First-principles data

Calculations on oxygen vacancy with 2 incorporated hydrogen atoms near the interface of amorphous HfO$_2$ on amorphous SiO$_2$ (5.5 angstroms inside the SiO$_2$ (amorphous) from interface 1) with HISS (remark: one site in one model; one charge is only metastable; the passivant doesn't stay bonded at the defect; its depth differs with its charge; the same calculation in HSE06 missed its lab check) yield a (+3/+2) charge transition level above the VBM of amorphous HfO$_2$ of -0.41 eV.
With HISS, we obtain for interstitial oxygen near the interface between amorphous HfO$_2$ and the underlying amorphous Al$_2$O$_3$ (on the a-Al$_2$O$_3$ side, 0.9 Å from interface 2, bonds: 2 O at charge +2, 2 Al and 2 Hf at charge -2) (remark: one site in one model; a metastable level in HSE06; the glass itself may hold the carrier; the defect moves or rebonds away from this site; not converged with the cell's size; its depth differs with its charge; the same calculation in HSE06 missed its lab check) a (+1/0) charge transition level above the VBM of amorphous HfO$_2$ of 0.78 eV.